Simulation summary

Compound; Symmetry; System; Functional; Remark; Result
amorphous GaZnO_x (Ga/Zn = 5/1); -; "Ga atom (bonded to 5 O; 3.93 Å from the defect) at an O vacancy (charge +2; the missing O was bonded to 2 Ga and 1 Zn; nearest metals Ga at 2.0 Å, Ga at 2.1 Å, Zn at 2.5 Å, Ga at 3.6 Å and Zn at 3.7 Å)"; r²SCAN; "not checked against measurements; a learned potential made the glass; without the cell's charged background, about 0.2 eV higher per unit of positive charge; with the core hole its sign may differ"; "initial-state Ga 1s binding-energy shift (relative to its element's mean in the defect-free film) 0.40 eV; initial-state Ga 1s binding-energy shift (relative to the same atom without the defect) 0.37 eV"
a bilayer of SnSSe (S-Sn-Se from the bottom) on GaSe sliding from AbbA BaC to AbbA CbA stacking; -; sites lettered from the bottom, anions in capitals, strained to a common lattice; LDA; not checked against measurements; peak interlayer shear stress (out of AbbA CbA stacking) 492 MPa
HfZrO4; P-1; interstitial Ta, an ordered alloy; G0W0@r2SCAN + r2SCAN relaxation energies; "a lower state may be missing; spin-orbit coupling matters here, and is left out; less sure for a partly filled d or f shell; the host's gap may be too narrow; not converged with the cell's size; not checked against measurements"; transition level above valence band (0/-1) 4.96 eV
OsAl; Pm-3m; free-standing 0.45 nm thick (100) film, 3 atomic layers, both faces Al-terminated; PBEsol on rescaled r2SCAN geometries; "this method missed its lab check on elements' work functions; the relaxation wasn't fully converged"; work function 3.72 eV
the aqueous equilibrium [Ir(H2O)6]³⁺ + C3H2O4²⁻ ⇌ [Ir(C3H2O4)(H2O)4]⁺ + 2 H2O; -; ligand, in any protonation state: malonate; PBE0-D3(BJ)/SMD//B3LYP-D4 with no outer waters; "the same calculation in ωB97M-V/SMD missed its lab check; the method's mean absolute error on like measurements is 10.0 log units"; log10 of the binding constant at 25 °C 28.0
aqueous [Hf(H2P2O7)(OH)2(H2O)4]; -; "capped trigonal prismatic, singlet, ligand bound by 1 phosphoryl O, protonated at phosphoryl O ×2; ligand, in any protonation state: pyrophosphate"; ωB97M-V/SMD//B3LYP-D4 with no outer waters; -; "intrinsic atomic orbital charge on Hf 1.75 e; intrinsic atomic orbital charge on the H2P2O7 ligand -1.38 e; mean intrinsic atomic orbital charge per water ligand 0.15 e; mean intrinsic atomic orbital charge per hydroxide ligand -0.48 e; intrinsic atomic orbital charge on the most positive H 0.441 e"
decomposition of CH3CH2I* to C2H5* + I* over Ir(111) in the presence of coadsorbed cyclopentadienyl (Cp) at 1.9 nm⁻²; -; cell cross-section 1.61 nm^2; harmonic transition-state theory on rev-vdW-DF2; "this method missed its lab check on clean surfaces' barriers; the layer has a lower arrangement that the search missed; further bonds break past the saddle"; "log10 of the forward rate constant in s⁻¹ (200 °C) 10.8; log10 of the forward rate constant in s⁻¹ (300 °C) 11.2; log10 of the forward rate constant in s⁻¹ (400 °C) 11.5; log10 of the backward rate constant in s⁻¹ (300 °C, per site at unit coverages) -0.4"
the third intermediate in the aqueous cleavage of the Ge-O bond of GeF3-OSi(OH)3 (a cluster model of a silicate of Ge) by HF; -; "3 further explicit waters, etchant at 1 mol/L, associative path; at this point: adduct"; B3LYP-D4/C-PCM; -; Ge-O distance (bond to the leaving group) 1.969 Å
clean GaN(10-10) surface; -; ordered monolayer of the carboxylic acid C13H26O2 (R-COOH → RCOO* + H*, R = dodecyl, H* on a surface anion), grafting density 2.43 molecules/nm², 2 per simulation cell; BEEF-vdW on rev-vdW-DF2 geometries; "this kind of calculation missed its lab check; such changes were mostly too negative"; change in work function on coating (the step in the vacuum level, with no band bending) -0.99 eV
cubic Y2O3; Ia-3; Si on Y's site next to interstitial H, charge +1, spin 1/2, on the Y site with 6 O at a mean 2.28 Å, about C1 symmetry, nucleus: Si with 3 O at 1.66 to 1.67 Å, part of the defect and with the most spin; r2SCAN on HSE06 geometries; this charge is never the stable one; net spin on the atom (in its Voronoi cell) 0.370 electrons
the aqueous oxidation of the Ge-Si bond of GeH2(OH)-SiH3 (a cluster model of SiGe) by peracetic acid with HF; -; 3 further explicit waters, etchant at 1 mol/L, its parts already together, multistep oxidation; PBE0-D3(BJ)/SMD//B3LYP-D4; "this method missed its lab check; ωB97M-V's barriers for Ge and SiGe are far above those from measured etch rates"; "Gibbs energy barrier at 25 °C (largest rise from the reactants or any minimum reached first) 86.3 kJ/mol; log10 of the Eyring rate per bond in s⁻¹ (25 °C, 1 mol/L of preassociated etchant) -2.3"
CH2OH adsorbed on Ru(10-15) already carrying 8.9 CO adsorbates per square nanometre; -; cell cross-section 1.35 nm^2; rev-vdW-DF2; the search may have missed a lower arrangement of the layer; "shortest bond from adsorbate C to surface Ru 2.14 Å; shortest bond from adsorbate O to surface Ru 2.19 Å; C-H bond length within the adsorbate 1.10 Å; C-O bond length within the adsorbate 1.46 Å; O-H bond length within the adsorbate 0.98 Å"
antipolar o-Hf0.5Zr0.5O2 (Pbca) with Sn substituted at 6.25% of the cation sites; -; coherent with the (001) plane of the polar phase at 0% biaxial strain, in its own most stable orientation, one SQS supercell (Hf15Zr15Sn2O64); PBEsol; not checked against measurements; energy relative to the polar Pca21 film -11.4 meV per formula unit
Al/Cu-terminated η2-CuAl(001) slab (axes b < c < a) with adsorbed atomic H; -; cell cross-section 1.23 nm^2; rev-vdW-DF2; "not checked against measurements; lies above a mixture of thinner and denser layers in rev-vdW-DF2"; mean formation energy per adsorbate (10.6 per nm², against H2(g)) 0.01 eV
TiN/o-Hf0.5Zr0.5O2/TiN stack in short circuit ((001)-oriented Pca2_1 film, Ti-terminated (111) electrodes); -; ordered-alloy film 8 cation planes thick, rock-salt TiN strained to match it, abrupt single-domain model, polarization from the cubic fluorite reference, top interface with Pt taking the metal sites of the electrode's first plane, P pointing away from the top interface; PBEsol on r2SCAN+rVV10 geometries; "not checked against measurements; an electrode reconstructed; the film became distorted at an interface"; out-of-plane electric field in the film (negative if it opposes the polarization) -10.6 MV/cm
a Si dangling bond (backed by two N and one O) near the interface of Si2N2O on Si(001); -; 3.4 Å into the amorphous Si2N2O from interface 2, total charge 0, reaction: Si• + HF → Si-F + H; HSE06 + transition-state theory with a kT/h prefactor; "one path at one site in one model; the released atom ends up bonded, not free; an end point may not be fully relaxed; more than one step, with one saddle converged; not checked against measurements"; "log10 of the zero-point-corrected reverse rate per second (at 125 °C) -14.8; log10 of the zero-point-corrected reverse rate per second (at 400 °C) -3.3"
initially bare Si0.5Ge0.5(100), with buckled dimers (p(2×2)), after adsorbing 6.5 Cl per nm²; -; 1.23 nm² cell; r2SCAN+rVV10; one random arrangement of the alloy; number of broken back bonds in the cell 0
2H-MoSe2; P63/mmc; Rh on Mo's site; r2SCAN+rVV10 with HSE06 band edges; such peaks were too low in GaN; emission peak if radiative (electron capture at charge +1) 0.81 eV
amorphous indium gallium zinc oxide with an atomic ratio of In:Ga:Zn = 2:3:1; -; O atom (bonded to 1 In and 2 Ga at 1.83 to 2.06 Å), defect-free, melt-quenched sample 3; r2SCAN with semicore states; "such values missed their lab check; a learned potential made the glass"; quadrupole coupling C_Q of ¹⁷O 5.21 MHz
reaction ScCp3* → ScCp2* + (Cp)* on Al/Sc-terminated Al3Sc(111) precovered with 15.3 Al per nm²; -; cell cross-section 2.03 nm^2; harmonic transition-state theory on rev-vdW-DF2; "this method missed its lab check on clean surfaces' barriers; the surface itself rearranges; the layer rearranges into a higher form than its reference, and a lower one may exist; only an estimate, as no saddle converged; may be too fast, as any rise to the separated fragments isn't counted"; "log10 of the forward rate constant in s⁻¹ (200 °C) 6.3; log10 of the forward rate constant in s⁻¹ (300 °C) 7.3; log10 of the forward rate constant in s⁻¹ (400 °C) 8.0; log10 of the reaction probability per collision from the gas (300 °C) -0.6"
a single Fe adatom on monolayer 1T-SnS2; -; -; HSE06+D3(BJ)//r2SCAN+rVV10; the same calculation in r2SCAN+rVV10 missed its lab check on metal adatoms; adsorption energy from the free atom (negative if bound) -2.837 eV
hydroxylated m-HfO2(-111) with terminal and bridging OH coverages of 2.3 and 2.3 nm⁻²; -; "surface O atom (bonded to 3 Hf, and to Sn of the adsorbate; 1.3 Å below the adsorbate-free surface's top heavy atom) beside the adsorbed product of the step O-H* + Sn(NMe2)4 → O-Sn(NMe2)3* + HNMe2, θ = 0.76 nm⁻²"; PBEsol ΔSCF on r2SCAN+rVV10 geometries; "its lab check passed, but had no case like this; the product may have lower forms"; "core-level O 1s binding energy (from the vacuum level of the adsorbate-free surface, calibrated to one measured line) 535.10 eV; core-level O 1s binding-energy shift (relative to the substrate's own line) -0.24 eV"
aqueous oxidation of the Si-P bond of SiH2(OH)-PH2 (a cluster model of phosphorus-doped silicon) by H2O2 with HCl; -; 3 further explicit waters, etchant at 1 mol/L, its parts already together, a second alternative to the lowest path found, multistep oxidation; PBE0-D3(BJ)/SMD//B3LYP-D4; this method missed its lab check; Gibbs energy barrier at 25 °C (largest rise from the reactants or any minimum reached first) 79.7 kJ/mol
beta-Si3N4; P63/m; Pd on Si's site, charge -3, spin 1/2, about C1 symmetry, nucleus: N with 3 Si at 1.72 to 1.80 Å, 3.03 Å from the atom with the most spin; HSE06; -; "principal ¹⁴N hyperfine value (smallest in size) 3.92 MHz; principal ¹⁴N hyperfine value (middle in size) 3.99 MHz; principal ¹⁴N hyperfine value (largest in size) 5.35 MHz; core-polarization part of the isotropic ¹⁴N hyperfine coupling -0.25 MHz"
(10-10) surface of AlN with one NH2 group bonded to each outermost aluminum and one hydrogen atom to each outermost nitrogen; -; "band of the symmetric Si-C stretch of CH3 bonded to Si (the higher in wavenumber of 2 such; one mode per cell) at the reacting site after the step N-H* + SiMe3(NMe2) → N-SiMe3* + HNMe2, supercell cross-section 0.9 nm²"; rev-vdW-DF2; the product may have lower forms; mean length of the stretching bonds 1.890 Å
gaseous As(tBu); -; name: (tert-butyl)arsenic; binary-encounter-Bethe (BEB) theory on G0W0 levels//ωB97X-D3(BJ); this method missed its lab check; peak total electron-impact ionization cross section 16.2 Å²
all-amorphous HfO2-on-SiO2 stack; -; "O atom (bonded to 1 O at 1.45 Å and 3 Hf at 2.19 to 2.27 Å; bonded to the added O; 3.0 Å into the amorphous HfO2 from the interface) at interstitial O (charge 0; 3.4 Å into the amorphous HfO2 from the interface) in a stack"; PBEsol ΔSCF on HSE06 geometries; "atoms' shifts narrowly missed their lab check; one small model of the interface"; "core-level O 1s binding-energy shift (relative to the same atom without the defect) 3.08 eV; initial-state part of the O 1s shift (relative to the same atom without the defect) 2.81 eV; final-state (screening) part of the O 1s shift (relative to the same atom without the defect) 0.27 eV"
polar orthorhombic (Pca21) HfO2 with Y on 12.5% of the cation sites, Ti on 6.25% of the cation sites and compensating vacancies on 3.12% of the O sites; -; stress-free, one quasi-random Hf26Y4Ti2O62 cell, uniform polarization reversal with the polar and spacer layers swapping roles; LDA; "not checked against measurements; the polar phase is strongly distorted"; "switching barrier 59.2 meV per formula unit; energy of the reversed state relative to the start, with the dopants left in place 54.4 meV per formula unit; spontaneous polarization (half the charge switched along c) 42.1 μC/cm²"
bare Rh(111); -; "surface Rh atom (bonded to 9 Rh, and to Ru of the adsorbate; level with the adsorbate-free surface's top heavy atom; one of 3 alike) beside intact adsorbed RuCp2, coverage 1.01 per nm²"; r2SCAN+rVV10; "partly dissociated, with a bond stretched by over 18%; at best metastable, as a reacted form is lower"; "shortest bond length Rh-Rh 2.60 Å; longest bond length Rh-Rh 2.86 Å; bond length Rh-Ru (to the adsorbate) 2.44 Å"
bare Al(111); -; "reaction Cl* + H* → HCl (ligand's removal by adsorbed hydrogen; following HCl → Cl* + H*), 1.10 nm² cell"; transition-state theory on r2SCAN+rVV10; not checked against measurements; "log10 of the rate constant of crossing the barrier in s⁻¹ (100 °C) -2.8; log10 of the rate constant of crossing the barrier in s⁻¹ (200 °C) 0.6; log10 of the rate constant of crossing the barrier in s⁻¹ (300 °C) 2.8; log10 of the rate constant of crossing the barrier in s⁻¹ (400 °C) 4.4"
H-terminated Si(111) (one H per surface Si atom); -; etch step (*Si)3Si(OCH3) + HF(g) → (*Si)2SiF(OCH3) + *SiH (HF breaking the Si-Si back bond), supercell cross-section 1.15 nm²; rev-vdW-DF2//r2SCAN+rVV10; not checked against measurements; "adsorption energy before reaction (negative if bound) -0.44 eV; reaction energy (from the separated reactants to the product) -0.45 eV"
ordered Ga0.875Al0.125As; F-43m, No. 216; In-on-Ga substitution, ordered alloy, 24g, 4 As first neighbours averaging 2.46 Å, elemental-reservoir limit with zero chemical potential offsets; rev-vdW-DF2 with HSE06 band edges; not checked against measurements; "formation energy with Fermi level in mid gap 0.50 eV; most stable charge with Fermi level in mid gap 0.00 e"